In₂AlP₂Sb (space group I4̄m2) by PW91 -> calculated minimum direct band gap 0.284 eV
OsPAs (space group Pmn2₁) by PBEsol -> calculated minimum direct band gap 1.020 eV
SnGe₂S₃ (space group P3m1) by r2SCAN (remark: doubtful: it relaxed to a cell whose proportions differ from the given one's by over 8%) -> calculated minimum direct band gap 0.617 eV
cubic GaN by HSE06 -> calculated minimum direct band gap 2.838 eV; vs measured: band gap 3.28 eV (zincblende)